Calculated properties

| crystal | space group | system | theory | calculated bandgap energy [eV] |
|---|---|---|---|---|
| K2NaNbSe4 | I-42m | (001) surface, 10.9 Å film | DFT-LDA | 1.4 |